Compound & Space group & Theory & Volume per atom [Å3/atom] \\
\hline
GaCrGeS$_5$ & Pnma & r²SCAN+rVV10 & 22.0 \\
Lu2CuFeO5 & P-6m2 & r²SCAN+U & 13.2 \\
Rb5K4Pt2C4I5 & C2/m & r²SCAN+rVV10 & 36.7 \\
Ba$_2$SrSeO$_6$ & Fm-3m & r²SCAN & 14.7 \\
Ti$_2$RuO$_6$ & P-42$_1$m & r²SCAN & 10.4 \\
CuInSn$_2$SiN$_4$ & R3m & r²SCAN+rVV10 & 16.3 \\
CrNiSi & Cmcm & r²SCAN & 11.9 \\
CaAl$_2$TaS$_6$ & P2/m & r²SCAN+rVV10 & 20.9 \\